First-principles data

Crystal	Symmetry	Functional	Remark	Energy of formation [eV per atom]	experiment
LaScP2	P4/mmm	hybrid DFT (HSE06)	-	-1.6	-
zirconium titanium silicide (Zr5TiSi4)	P4/m	hybrid DFT (HSE06)	-	-0.9	-
In2S2Se	Imm2	PBEsol+D3	doubtful: it includes the strain energy of another functional's geometry	-0.6	-
magnesium mercury zinc sulfide (MgHg2ZnS4)	I-42m	hybrid DFT (HSE06)	-	-0.8	-
ZrTeHCl	R3m	RPA@r2SCAN	-	-1.2	-
TiSn2Se6	C2/m	DFT (LDA)	doubtful: it includes the strain energy of another functional's geometry	-0.5	-
tungsten rhodium carbide (W2RhC)	P63/mmc	DFT (r2SCAN)	-	0.0	-
strontium scandium aluminum oxide (Sr2ScAlO6)	Fm-3m	DFT (r2SCAN)	-	-3.0	-
indium sulfide (InS)	Fmm2	vdW-DF3-opt2	-	-0.6	InS (Pnnm): formation enthalpy -133.9 kJ/mol (298 K)
LaRh2Si2N	I4/mmm	MACE-MPA-0 (machine-learned potential)	-	-1.2	-
titanium tantalum vanadium carbide (TiTa2V3C3)	P3m1	hybrid DFT (HSE06)	-	-0.7	-
sodium beryllium arsenide (NaBeAs)	P-6m2	hybrid DFT (HSE06)	-	-0.5	-
Mg3HgSe4	Pm-3m	hybrid DFT (HSE06)	-	-1.0	-
manganese silicide (MnSi2)	P6222	DFT (PBEsol)	-	-0.4	-
Ta2V3Nb intermetallic	R-3m	DFT (PBEsol)	-	0.0	-
zirconium palladium silicide (Zr2PdSi2)	P4/mbm	mBEEF	-	-1.0	-
BaBiSbO6	P312	MACE-MPA-0 (machine-learned potential)	-	-1.8	-
Au2PSe4	I-42m	DFT (r2SCAN)	-	0.0	-
ZrSiC2	Cm	DFT (PBEsol)	-	-0.1	-
CuAgHgSiTe4	I-4	DFT (LDA)	-	-0.1	-
Ge4SnSi2C	Pm	DFT (PBEsol)	-	0.4	-
indium gallium aluminum phosphide (InGaAl2P4)	P-4m2	DFT (LDA)	doubtful: it includes the strain energy of another functional's geometry	-0.4	-
K2Ba2GaBO6	Cm	DFT (r2SCAN)	-	-2.4	-
Ta2PtTi3 intermetallic	R-3m	hybrid DFT (HSE06)	-	-0.4	-
AuGeSb	P3m1	DFT (PBEsol)	-	0.0	-
Ga3BP4	P-4m2	DFT (LDA)	-	-0.3	-
sodium potassium thallium bromide (NaK2TlBr4)	Cmmm	DFT (LDA)	-	-1.8	-
Ni3Al2Si	P4/mmm	DFT (r2SCAN)	-	-0.6	-
RuCu4Al5 intermetallic	P4/mmm	DFT (r2SCAN)	-	-0.4	-
beryllium selenide (BeSe)	P42/mnm	PBEsol+D3(BJ)	doubtful: it includes the strain energy of another functional's geometry	-0.7	-
LuCuGa intermetallic	P63/mmc	r2SCAN+SOC	-	-0.6	-
VGeW	I4mm	hybrid DFT (HSE06)	-	-0.1	-